product complex of the gas-phase ligand exchange Ni(CH2CHCH2)Cp + Al(N(CH3)2)3 → Ni(N(CH3)2)Cp + Al(CH2CHCH2)(N(CH3)2)2, singlet
functional: PBE0-D3(BJ)//ωB97X-D3(BJ)
remark: not checked against measurements
relative enthalpy at 298 K (vs. separated reactants): -101.4 kJ mol⁻¹